Simulation summary

Task: estimate the r2SCAN+rVV10 result for tetragonal MgHgZn2Te4 [I-4, No. 82].
Answer: density 5.81 g cm⁻³, energy above the lowest-energy combination of other phases 11 meV per atom and energy of cohesion 2.55 eV atom⁻¹

Q: What does rev-vdW-DF2 give for trigonal NiGaS2 [P-3m1, No. 164]?
A: The density is 4.37 g cm⁻³, the energy above the lowest-energy combination of other phases is 75 meV per atom and the density of states at the Fermi energy is 0.54 per eV per atom.

Experimentally, ScSb (Fm-3m) has a cohesive energy of 774 kJ/mol (heats of formation).
Q: What does r2SCAN+rVV10 give for ScSb [P63/mmc]?
A: The density is 5.39 g cm⁻³, the energy of cohesion is 4.63 eV atom⁻¹ and the density of states at the Fermi energy is 0.173 per eV per atom.

Task: estimate the DFT-PBEsol result for hexagonal NbMnGe [P-62m, No. 189].
Answer: density 8.56 g cm⁻³, energy above the lowest-energy combination of other phases 12 meV per atom and density of states at the Fermi energy 0.55 per eV per atom

Experiment gives BeBr2 (orthorhombic, Ibam) a density of 3.465 g/cm³ (298 K).
Task: estimate the rev-vdW-DF2 result for orthorhombic beryllium bromide [Pmc2_1, No. 26].
Answer: density 3.85 g cm⁻³

Task: estimate the DFT-r2SCAN result for orthorhombic BaGeO2 [Pbcm, No. 57].
Answer: density 5.36 g cm⁻³, energy above the lowest-energy combination of other phases 102 meV per atom and energy of cohesion 5.18 eV atom⁻¹

Task: estimate the DFT-r2SCAN result for hexagonal ScNi2Al2Si [P6/mmm, No. 191].
Answer: density 4.76 g cm⁻³, energy above the lowest-energy combination of other phases 99 meV per atom, energy of cohesion 4.85 eV atom⁻¹ and density of states at the Fermi energy 0.43 per eV per atom

Task: estimate the r2SCAN+U result for tetragonal SrLaFeMoO6 [P-42c, No. 112].
Answer: density 6.31 g cm⁻³ and energy above the lowest-energy combination of other phases 34 meV per atom

Task: estimate the DFT-r2SCAN result for rhombohedral SmScS2 [R-3m, No. 166].
Answer: density 5.35 g cm⁻³, energy above the lowest-energy combination of other phases 28 meV per atom and density of states at the Fermi energy 0.47 per eV per atom

Q: What does DFT-r2SCAN give for monoclinic Gd2Zn2O5 [P2/m, No. 10]?
A: The density is 7.14 g cm⁻³, the energy above the lowest-energy combination of other phases is 105 meV per atom and the energy of cohesion is 5.49 eV atom⁻¹.

Task: estimate the DFT-r2SCAN result for monoclinic CaScCF [P2/m, No. 10].
Answer: density 2.72 g cm⁻³, energy above the lowest-energy combination of other phases 127 meV per atom, energy of cohesion 5.43 eV atom⁻¹ and density of states at the Fermi energy 0.14 per eV per atom

Q: What does DFT-r2SCAN give for Cs2InGaO4 [I-4]?
A: The density is 5.49 g cm⁻³, the energy above the lowest-energy combination of other phases is 9 meV per atom and the energy of cohesion is 4.05 eV atom⁻¹.